Calculated properties

We ran r²SCAN on the Hf-Nb-Ni compound HfNbNi₂ [No. 166] and found that its formation energy from the elements is -0.28 eV atom⁻¹.
We ran PBEsol+DMFT at 600 K, paramagnetic on chromium iridium oxide (Cr₂IrO₆) [No. 136] (double counting: following, bands: pbesol, kelvin: 600) and found that its paramagnetic DMFT band gap is 0.0 eV, its long-time local moment from DMFT is 2.67 μ_B and its instantaneous local moment from dynamical mean-field theory is 2.92 μ_B.
We ran r²SCAN on nickel hafnium nitride (NiHf₂N₃) [No. 12] and found that its formation energy from the elements is -1.38 eV atom⁻¹.
We ran r²SCAN on Ba1 O24 Sr7 Tc4 Ti4 [No. 123] and found that its volumetric mass density is 5.82 g cm⁻³, its formation energy ΔEcp relative to the most competing phases is 3 meV atom⁻¹ and its E_coh is 6.11 eV atom⁻¹.
We ran r²SCAN+rVV10 on ZrO(NO₃)₂ (zirconium oxynitrate) [No. 11] and found that its formation energy from the elements is -1.29 eV atom⁻¹.
When lanthanum oxide (La₃O₄) [No. 162] is calculated with r²SCAN, the formation energy from the elements is -3.48 eV atom⁻¹.
We ran r²SCAN+rVV10 on SeI2O6 [C2/c] and found that its formation energy from the elements is -0.36 eV atom⁻¹.
We ran r²SCAN on rhenium manganese carbide (Re₃MnC) [No. 186] and found that its formation energy from the elements is 0.06 eV atom⁻¹.
When MnNi2Al2 [I4mm] is calculated with r²SCAN (remark: the magnetic order is undecided), the net magnetic moment μ is 0.82 μ_B/atom.
When MnSc2HfSe6 [C2/m] is calculated with r²SCAN+rVV10, the volumetric mass density is 5.61 g cm⁻³, the formation energy ΔEcp relative to the most competing phases is 23 meV atom⁻¹ and the E_coh is 5.09 eV atom⁻¹.
When LiGd2HI4 [Pmma] is calculated with r²SCAN, the site magnetic moment (max.) is 6.98 μ_B, the μ_0M_s is 0.00 T and the energetic preference for ferromagnetism over the lowest-lying alternative ordering is -75 meV per magnetic atom.
When Al1 Cd4 P1 Te4 [No. 113] is calculated with r²SCAN+rVV10, the formation energy from the elements is -0.51 eV atom⁻¹.